First-principles data

- a single Zn adatom on two layers of pseudomorphic Zn on Cu(100): DFT (PBEsol) (remark: not checked against measurements; the adatom is metastable, as it's lower once it enters or rearranges the surface; it may sink or react before it hops; the adatom is partly embedded, or the surface buckles under it; the added element's arrangement is assumed) Ea (exchange mechanism, adatom with surface atom) 0.174 eV